Computed values

- orthorhombic MgRuGa (Amm2), (100) slab, 6.3 Å film: mBEEF work function 4.4 eV
- trigonal Fe2Co3Ge (P-3m1): MVS net spin moment 1.8 μB/atom